With r²SCAN, we obtain for NiPdZnGa in P4mm an unscreened Drude plasma energy of 6.75 eV, a lowest plasmon energy ħω_pl of 13.47 eV, a −ε1/ε2 at 633 nm of 0.51, a solar energy absorption of an opaque layer of 35 %, a T_vis of a 10 nm film of 44 % and an energy width ΔE of the hyperbolic window of 0.00 eV.
With r²SCAN, we obtain for orthorhombic GaLaPd2 in Pnma, No. 62 an unscreened Drude plasma energy of 2.80 eV, a lowest principal unscreened plasma frequency of 2.59 eV, a lowest plasmon energy ħω_pl of 11.92 eV, a −ε1/ε2 at 633 nm of 0.03, a solar energy absorption of an opaque layer of 44 % and a T_vis of a 10 nm film of 25 %.
Calculations on monoclinic GaRhZn in C2/m, No. 12 with r²SCAN yield an unscreened Drude plasma energy of 5.29 eV, a lowest principal unscreened plasma frequency of 4.44 eV, a lowest plasmon energy ħω_pl of 16.96 eV, a −ε1/ε2 at 633 nm of 0.01, a solar energy absorption of an opaque layer of 42 % and a T_vis of a 10 nm film of 30 %.
Calculations on Sc5Ir6Al in Immm with r²SCAN yield an unscreened Drude plasma energy of 2.19 eV, a lowest principal unscreened plasma frequency of 2.11 eV, a lowest plasmon energy ħω_pl of 13.87 eV, a −ε1/ε2 at 633 nm of 0.45, a solar energy absorption of an opaque layer of 39 % and a T_vis of a 10 nm film of 35 %.
With r²SCAN, we obtain for tetragonal Al2Rh3Zr in P4/mmm, No. 123 an unscreened Drude plasma energy of 5.14 eV, a lowest principal unscreened plasma frequency of 4.90 eV, a lowest plasmon energy ħω_pl of 15.35 eV, a −ε1/ε2 at 633 nm of 0.02, a solar energy absorption of an opaque layer of 44 % and a T_vis of a 10 nm film of 25 %.
With r²SCAN, we obtain for TiP2 in I4/mcm an unscreened Drude plasma energy of 2.98 eV, a lowest principal unscreened plasma frequency of 2.64 eV, a lowest plasmon energy ħω_pl of 20.89 eV, an interband transition threshold of 0.60 eV, a solar energy absorption of an opaque layer of 52 % and a T_vis of a 10 nm film of 19 %.
Calculations on tetragonal Al4Fe3Ni in P4/mmm, No. 123 with r²SCAN yield an unscreened Drude plasma energy of 3.18 eV, a lowest principal unscreened plasma frequency of 2.97 eV, a lowest plasmon energy ħω_pl of 18.19 eV, a −ε1/ε2 at 633 nm of 0.10, a solar energy absorption of an opaque layer of 43 % and a T_vis of a 10 nm film of 27 %.
With r²SCAN, we obtain for CaLa7 in Fm-3m an unscreened Drude plasma energy of 2.62 eV, a lowest plasmon energy ħω_pl of 9.21 eV, a −ε1/ε2 at 633 nm of 0.78, a solar energy absorption of an opaque layer of 27 %, a T_vis of a 10 nm film of 23 % and an average interband dielectric loss factor ε″ over the 800–2500 nm band of 63.
With r²SCAN, we obtain for Rb in Im-3m an unscreened Drude plasma energy of 3.82 eV, a lowest plasmon energy ħω_pl of 3.34 eV, an interband transition threshold of 18.00 eV, a photon-energy span of the clear window above the plasmon of 14.67 eV, a −ε1/ε2 at 633 nm of 5.5 and a solar energy absorption of an opaque layer of 16 %. In experiments on Rb (Im-3m), the plasma energy is 3.65 eV (from optical plasma edge, core polarisation neglected).
With r²SCAN, we obtain for tetragonal AlIr2LaZr in I-4m2, No. 119 an unscreened Drude plasma energy of 3.57 eV, a lowest principal unscreened plasma frequency of 2.88 eV, a lowest plasmon energy ħω_pl of 14.12 eV, a solar energy absorption of an opaque layer of 45 %, a T_vis of a 10 nm film of 23 % and an energy width ΔE of the hyperbolic window of 0.00 eV.
With r²SCAN, we obtain for simple cubic arsenic an unscreened Drude plasma energy of 12.45 eV, a lowest plasmon energy ħω_pl of 6.33 eV, a −ε1/ε2 at 633 nm of 3.6, a solar energy absorption of an opaque layer of 7 %, a T_vis of a 10 nm film of 10 % and an average interband dielectric loss factor ε″ over the 800–2500 nm band of 42.
Calculations on monoclinic Mg4S8Sc3 in C2/m, No. 12 with r²SCAN yield an unscreened Drude plasma energy of 2.43 eV, a lowest principal unscreened plasma frequency of 1.66 eV, a lowest plasmon energy ħω_pl of 1.12 eV, an interband transition threshold of 3.36 eV, a photon-energy span of the clear window above the plasmon of 2.24 eV and a solar energy absorption of an opaque layer of 78 %.